Compound; Space group; Theory; Result
tetragonal Al₃Au₄MgSr₂; P4̄m2; r²SCAN; ρλ along the worst axis 22.9 ×10⁻¹⁶ Ω m²
orthorhombic CoBa₂O₄; Cmcm; r2SCAN+U shifted to the HSE06 gap; "direct absorption onset at α = 1 μm⁻¹ 3.27 eV; computed absorption onset energy minus bandgap 0.13 eV; direct absorption onset at α = 10 μm⁻¹ 3.82 eV; optical absorption coefficient for vertical transitions at a wavelength of 589 nm 0.00 per μm; maximum theoretical PV efficiency for a 0.5-micrometer-thick absorber (direct absorption only) 2.5 %"
Ca3Ta3NbN8; R-3m; r²SCAN; "L* value 58; CIELAB a* -8; colour coordinate b* -7; C* 11"
orthorhombic Sn₂MnY; Pbam; r²SCAN; formation enthalpy -0.50 eV/atom
SmYbSe3; Cmcm; r2SCAN+rVV10; electronic density of states at the Fermi level N(E_F) 0.33 per eV per atom
monoclinic GaBa₂GeN; P2₁/m; r2SCAN+rVV10; "distance to the convex hull 0.0 meV per atom; cohesive energy (E_coh) 4.06 eV/atom; density ρ 5.39 g/cm^3"
YAgBi2S5; Cmc21; r2SCAN shifted to the HSE06 gap + SOC; "computed absorption onset energy minus bandgap 0.36 eV; direct absorption onset at α = 10 μm⁻¹ 2.35 eV; optical absorption coefficient for vertical transitions at a wavelength of 589 nm 5.1 per μm; maximum theoretical PV efficiency for a 0.5-micrometer-thick absorber (direct absorption only) 24.3 %"
KBeAlH6; P312; HSE; "computed smallest direct gap 3.66 eV; computed E_g^SOC 3.66 eV"
tetragonal UOCl₄; I4/m; HSE; computed band gap 2.86 eV
triclinic CrSr₂N₃; P1̄; r²SCAN; energy spacing of the two uppermost valence bands 1.09 eV
rhombohedral Ag₂Pt₇Ba₃; R3̄m; r²SCAN; "mean net atomic charge of Ba from Bader analysis 1.30 e; mean net atomic charge of Pt from Bader analysis -0.57 e; mean net atomic charge of Ag from Bader analysis 0.06 e"
tetragonal Zn₂Ag₄La; I4/mmm; r²SCAN; "real part of the dielectric function at 633 nm -9.2; ε″(633 nm) 23"